Calculated properties

MVS gives PbSnCaSrTe4 [No. 10] (ε_[010] = +2%, uniaxial) a m_e* of 0.28 m0.
DFT-r2SCAN gives KBrI6 [No. 166] a m_e* of 0.23 m0.
DFT (LDA) gives SbS2 [C2/m] (+1.5% biaxial strain in the (001) plane) a m_e* of 0.76 m0.
DFT-PBEsol gives tetragonal WO3 [No. 129] (+2.25% shear deformation between [100] and [001]) (remark: doubtful) a m_e* of 0.24 m0. Experiment gives unstrained WO3 (P21/c) an electron mass of 0.9 m_e (298 K, approximate value).
DFT-r2SCAN gives Mn2CaCs2Te4 [No. 12] (remark: not the ground state; doubtful) a m_e* of 4.17 m0.
DFT-PBEsol gives Au2BaGeS2Se2 [No. 18] (lattice parameters set to SrAu2GeS2Se2 values) a m_e* of 0.26 m0.
r²SCAN+D3(BJ) gives Kr [P63/mmc] (at 4 GPa) a m_e* of 0.37 m0. In the lab, Kr (solid, Fm-3m) at ambient pressure shows an electron mass of 0.5 m_e (from Wannier series of methyl iodide impurity, impurity absorption spectra).
DFT-PBEsol gives Y2ScBiS6 [C2/m] a m_e* of 0.34 m0.
mBJ gives ScGeIO6 [No. 149] (remark: doubtful: the cell's symmetry or starting geometry may have kept it from a lower structure) a m_e* of 0.79 m0.
SG4 gives Ca3SnF2 [Cmcm] (at 0.5 GPa) (remark: doubtful) a m_e* of 0.58 m0.
DFT (LDA) gives CIN [No. 59] a m_e* of 1.19 m0.
DFT-r2SCAN predicts that Sn3HfS7Se [No. 160] (-0.8% isotropic strain within the (0001) plane) has a m_e* of 0.41 m0.